Simulation summary

monoclinic Nb5Ti (C2/m, no. 12); r²SCAN; orbital-resolved DOS at EF for Ti 3d (eV⁻¹ per Ti atom) 1.82; orbital-resolved DOS at EF for Nb 4d (eV⁻¹ per Nb atom) 1.23